First-principles data

According to HSE06, trigonal SrTlO6I (space group P312, trigonal) (-1% uniaxial strain along [1-100]) has a volume per atom of 15.2 Å³ per atom.

According to PET-MAD-S 1.6 (machine-learned potential), tetragonal Pd5ZnBi (space group P4/mmm, tetragonal) (+2% biaxial strain in the (001) plane) has a volume per atom of 17.3 Å³ per atom.

At the MACE-MPA-0 (machine-learned potential) level, Ag3Cd2AsO6 (space group C2/m) shows a volume per atom of 14.9 Å³ per atom.

According to HSE06, hexagonal Mg2NiAl (space group P63/mmc, hexagonal) (+0.75% uniaxial strain along [1-100]) has a volume per atom of 16.7 Å³ per atom.

At the GGA-PBEsol level, InGaAl2N3P (space group Ima2) shows a volume per atom of 13.9 Å³ per atom.

According to GGA-PBEsol, Mo4IrRhCu2 (space group P4/mmm) has a volume per atom of 13.9 Å³ per atom.

According to r2SCAN+rVV10, tetragonal Cs2SnClBr5 (space group I4mm, tetragonal) has a volume per atom of 34.2 Å³ per atom.

At the PET-OMat-S (machine-learned potential) level, cubic AlCo3 (space group Pm-3m, cubic) shows a volume per atom of 11.4 Å³ per atom.